DFT results

[PET-MAD-S 1.6 (machine-learned potential)] monoclinic AlGa3Sb4 (space group Cm), Al_Ga⁰ (site 4 of 4), 32-atom simulation cell, with respect to the elemental phases: formation energy = -0.1 eV
[GGA-PBE] orthorhombic TaPb2ScO6 (space group Amm2), In_Pb, site fraction 1/6: largest spin moment on one atom = 0.151 μB
[GGA-PBE] rhombohedral AlScLa2O6(11-20) (space group R-3), thickness t = 5.6 Å: surface energy = 0.9 J/m2
[MS2] orthorhombic bismuth selenobromide (space group Pnma): hole mass (harmonic mean over directions) = 1.272 m_e
[SevenNet-0 (machine-learned potential)] LaIn2ScO6 (space group R3): volume = 14 Å³/atom
[GGA-PBEsol] orthorhombic ZrSi2N4 (space group Imma): volume = 10 Å³/atom
[DFT-LDA] trigonal MoWZr2S8 (space group P3m1), V_S⁰ (site 6 of 8), supercell of 36 atoms: density of states within about 0.4 eV of the Fermi level = 0.273 states/eV per atom
[HSEsol] RbCuTe (space group P4/nmm), (100) surface, 11.8 Å film: ionization potential = 3.5 eV
[SevenNet-0 (machine-learned potential)] Al3In3SbAs4P (space group Cm): shear modulus (Hill average) = 22.26 GPa, Young's modulus (Hill average) = 58.77 GPa, highest zone-centre vibration of the computed cell = 373.6 cm⁻¹, energy of mixing from In6SbAs4P and Al6SbAs4P in the Cm structure = -5.263 meV/atom, Poisson's ratio (Hill average) = 0.320, Vickers hardness (empirical estimate) = 3.362 GPa
[r²SCAN] Ti2GeSi3 (space group C2): formation energy = -0.5 eV/atom
[GGA-PBE] trigonal GaInSb2(11-20) (space group P3m1), thickness t = 9.1 Å: mean distance to the nearest neighbour = 2.724 Å, distance between the film's outermost nuclei = 7.624 Å, shortest distance between two atoms = 2.656 Å
[r²SCAN+rVV10] cotunnite (PbCl2) (space group Pnma), neutral Pb vacancy, 24-atom cell, Cl-rich (remark: doubtful: it includes the strain energy of another functional's geometry): formation energy = 0.6 eV
[GGA-PBE] HfTa2O6 (space group P-3m1), (10-10) surface, 6.3 Å film: surface energy = 0.6 J/m2
[GGA-PBE] LiPS3 (space group C2/m), neutral P-on-Li antisite, 30-atom cell, from the pure elements: formation energy = 3.6 eV
[HSE06@PBE] anatase-type zirconia(110), thickness t = 4.2 Å: electron affinity = 1.7 eV [measured: ZrO2 (phase not stated): electron affinity 2.4 eV]
[PBE0@PBE] trigonal Al2InP2As(11-20) (space group P3m1), thickness t = 10.0 Å: electron affinity = 3.9 eV
[PET-OMAD-S (machine-learned potential)] monoclinic BiSbSTe2 (space group Cm) (remark: without LO-TO splitting): highest zone-center phonon = 214 cm-1
[r²SCAN] monoclinic Bi2Sn4Se7 (space group C2/m), Sb_Sn (site 2 of 2), 25% Sb-doped (remark: doubtful): density of states within about 0.4 eV of the Fermi level = 0.233 states/eV per atom
[GGA-PBE] PdNiAlBi (space group Pmn21), (100) surface, 12.5 Å film: surface energy = 0.9 J/m2
[GGA-PBEsol] trigonal Al2NP(11-20) (space group P3m1), thickness t = 3.5 Å: electron affinity = 3.2 eV
[r²SCAN] SiO2 (space group C2), N substituting for O (site 5 of 5), 6.25% N (remark: doubtful): largest spin moment on one atom = 0.585 μB
[GGA-PBEsol] rhombohedral Li5NCl2 (space group R-3m): computed widest gap near the Fermi level = 1.961 eV, computed gap between filled and empty levels = 1.961 eV
[GGA-PBEsol] rhombohedral MgCa3LiB3N6 (space group R-3m): hole mass (harmonic mean over directions) = 0.778 m_e, shear modulus (Hill average) = 49.47 GPa, Young's modulus (Hill average) = 126.4 GPa, highest zone-centre vibration of the computed cell = 1762 cm⁻¹, Poisson's ratio (Hill average) = 0.278, longitudinal speed of sound in a polycrystal = 7.725 km/s
[GGA-PBEsol] rhombohedral octalithium plumbate (space group R-3), V_Li⁰ (3-fold site), 30-atom simulation cell, with respect to the elemental phases: formation energy = 4.2 eV